Simulation summary

With r2SCAN on HSE06 geometries, we obtain for a V_Ti center in rutile O2Ti (charge -1, spin 1/2, about C1 symmetry, nucleus: O with 3 Ti at 1.95 to 1.97 Å, 3.45 Å from the atom with the most spin) (remark: this charge is never the stable one; the state is in doubt; in a test radical the isotropic part was over 25% off the all-electron value) an isotropic ¹⁷O hyperfine coupling a of -7.30 MHz and an axial ¹⁷O hyperfine coupling b (A∥ = a + 2b) of -3.97 MHz.
Calculations on the aqueous cleavage of the Sn-O bond of Sn(OH)3-OGa(OH)2(H2O) (a cluster model of an oxide of In, Ga, Zn or Sn, such as IGZO or ITO) by F⁻ (3 further explicit waters, etchant at 1 mol/L, a path on which the metal first binds the new group) with ωB97M-V/SMD//B3LYP-D4 (remark: this method missed its lab check; the metal has fewer neighbors than in many solids, so may react far more easily than its film; the metal may hold too few waters; ωB97M-V's barriers on metals are below measured ones; forms with a further bridge, which can be much lower, were left out) yield a Gibbs energy barrier at 25 °C (largest rise from the reactants or any minimum reached first) of 47.2 kJ/mol and a log10 of the Eyring rate per bond in s⁻¹ (25 °C, 1 mol/L of etchant) of 4.5.
Calculations on O adlayer on the Ni(111) surface (0.85 nm² cell) with r2SCAN+rVV10//rev-vdW-DF2 (remark: not checked against measurements; its magnetic state may differ from rev-vdW-DF2's) yield a mean formation energy per adsorbate (10.6 per nm², against O2(g)) of -2.11 eV.
Calculations on Al on As's site in As2Se3 [C2/m] (on the 4i site with 6 Se neighbours at a mean 2.68 Å, with the pure elements as reservoirs) with r2SCAN+rVV10 with HSE06 band edges (remark: not checked against measurements) yield a formation energy with Fermi level in mid gap of -2.23 eV and a most stable charge with Fermi level in mid gap of 0.00 e.
Calculations on a free-standing (001) slab of monoclinic (P21/c) ZrO2 with 2 cation layers (with 2 × (O replaced by 2 F) on each face per 27 Å² cell) with r2SCAN+rVV10 (remark: not checked against measurements) yield a surface stress along the cell's 5.13 Å edge (positive if tensile) of -0.08 N/m, a surface stress perpendicular to the cell's 5.13 Å edge (positive if tensile) of -0.51 N/m and a magnitude of the shear surface stress along the cell's 5.13 Å edge of 1.17 N/m.
Calculations on the reaction 2 Al(CH3CH(CH2)CH3)3(g) + Cu(acac)2(g) → CuAl2(s) + 2 Hacac(g) + 6 CH3C(CH2)CH3(g) + 2 H2(g) (Hacac: acetylacetone (enol), acac: acetylacetonate) with RPBE//rev-vdW-DF2 (remark: this method missed its lab check, putting depositions too far uphill) yield an electronic reaction energy of 1.11 eV, a reaction free energy with each gas at 1 bar (200 °C) of -4.70 eV, a reaction free energy with each gas at 1 bar (300 °C) of -5.76 eV and a reaction free energy with each gas at 1 bar (400 °C) of -6.81 eV.
With DFT-LDA, we obtain for m-phase Hf0.5Zr0.5O2 (P21/c) with a titanium content of 25% of all cations (stress-free, one quasi-random Hf12Zr12Ti8O64 cell) a mean static permittivity (at fixed strain) of 22.2, a lowest principal static permittivity (at fixed strain) of 17.0, a middle principal static permittivity (at fixed strain) of 23.4 and a highest principal static permittivity (at fixed strain) of 26.3.
Calculations on the reaction Sn (second layer) + Si (top layer) → Sn (top layer) + Si (second layer) (direct exchange between the top two layers; the two bonded atoms swap places directly, with no adatom or vacancy to help) on chlorine-terminated Si(001)-2×1 surface, in-plane strain +1.5% (positive = tensile) (2.44 nm² cell) with RPBE//r2SCAN+rVV10 (remark: not checked against measurements) yield a reaction energy of -0.02 eV.
With HSE06 on r2SCAN geometries, we obtain for an O atom (bonded to 2 In and 2 Zn; 2.84 Å from the defect) at interstitial H (charge -1; as H on metal; nearest metals In at 1.8 Å, Zn at 2.3 Å, Zn at 2.6 Å, Zn at 2.7 Å and In at 3.2 Å) in non-crystalline In-Zn oxide of metal composition In:Zn = 1:1 (remark: such values missed their lab check; a learned potential made the glass; usually not the lowest form at this charge) a quadrupole coupling C_Q of ¹⁷O of -2.49 MHz.
Calculations on P21/c ZrO2 co-doped with 6.25% Y and 3.12% Ce on the cation sublattice, charge-compensated by vacancies on 1.56% of O sites (stress-free, one quasi-random Zr29Y2CeO63 cell) with HSE06 hybrid DFT yield a mean static permittivity (at fixed strain) of 19.8, a lowest principal static permittivity (at fixed strain) of 17.1, a middle principal static permittivity (at fixed strain) of 20.4 and a highest principal static permittivity (at fixed strain) of 21.8.
Calculations on V_N in AlN (charge +3, no free-carrier scattering, 1e20 defects/cm³, averaged over directions) with PBEsol (partly with r2SCAN force constants) + T-matrix and Boltzmann transport (remark: the same calculation in r2SCAN missed its lab check on dopants that give free carriers; the defect's scattering is probably a little low; a lower structure may have been missed; this charge state may not be the stable one) yield a lattice thermal conductivity at 300 K (free paths limited by boundaries to 20 nm) of 24.2 W/(m K), a lattice thermal conductivity at 300 K (free paths limited by boundaries to 100 nm) of 46.1 W/(m K) and a lattice thermal conductivity at 300 K (free paths limited by boundaries to 1000 nm) of 76.9 W/(m K).
With scalar-relativistic r2SCAN, we obtain for a free pair of neutral sodium and manganese atoms (lowest electronic state found, relative to the separate atoms) (remark: not checked against measurements) an interaction energy (1 Å apart) of 55.27 eV, an interaction energy (1.1 Å apart) of 36.07 eV, an interaction energy (1.2 Å apart) of 23.76 eV, an interaction energy (1.3 Å apart) of 15.92 eV, an interaction energy (1.4 Å apart) of 10.93 eV and an interaction energy (1.5 Å apart) of 7.600 eV.